DFT results

* LiF2H [R-3m, rhombohedral], neutral fluorine monovacancy, 32-atom cell: MS2 computed widest gap near the Fermi level 3.125 eV, computed gap between filled and empty levels 3.125 eV